Computed values

Compound	Space group	Theory	Result
orthorhombic ordered K0.5Na0.5NbSe3	Cmm2	DFT-LDA	ΔH_f -0.87 eV per atom
rhombohedral GaN2Y	R-3m	GW (G₀W₀@HSE06)	theoretical band gap 2.42 eV